First-principles data

Task: estimate the LDA result for VNiSi (vanadium nickel silicide) [P6<sub>3</sub>/mmc, no. 194].
Answer: formation energy -0.56 eV/atom

Q: What does LDA give for 1T-GeTe<sub>2</sub>?
A: The formation energy is -0.01 eV/atom.